First-principles data

Calculations on HgBe<sub>3</sub>Se<sub>3</sub>Te [P3m1] with r2SCAN yield a lowest optical phonon frequency at Γ (imaginary shown as negative) of 11.80 cm-1.
Calculations on Hf4InSnN2 [P-6m2] with r²SCAN+SOC yield a density of states N(E) averaged over approximately E<sub>F</sub> ± 0.2 eV of 0.370 states/eV per atom.
Calculations on La2Rh2Ag [P2/m] (-2.4% biaxial strain in the (001) plane) with vdW-DF yield a density of states N(E) averaged over approximately E<sub>F</sub> ± 0.2 eV of 0.555 states/eV per atom.
Calculations on BaPtGaSn<sub>2</sub> [Imm2] with HSE06 yield a density of states N(E) averaged over approximately E<sub>F</sub> ± 0.2 eV of 0.300 states/eV per atom.
With r2SCAN, we obtain for AgCuCdGeS<sub>4</sub> [I-4] (on the lattice of AgCuCdSiS4) a mean NN distance of 2.305 Å and an average nearest-neighbor distance at the 4-coordinate Ge site of 2.228 Å.
Calculations on CsPbSe<sub>3</sub> [P-1] with rSCAN yield a calculated electronic band gap of 0.87 eV.
With SCAN+rVV10, we obtain for ordered In<sub>0.5</sub>Ga<sub>0.5</sub>S [R3m] (+1% uniaxial strain along [0001], other dimensions held) a calculated electronic band gap of 1.47 eV.
With r²SCAN+rVV10, we obtain for SnB<sub>2</sub>TiO<sub>6</sub> [R-3] (-1.6% biaxial strain in the (11-20) plane) a strain energy of 4.270 meV/atom and a mean in-plane stress σ<sub>∥</sub> (positive = tensile) of -3.964 GPa.